ZnCd₅Se₆ (C2, no. 5) by DFT-LDA -> calculated Eg 0.0 eV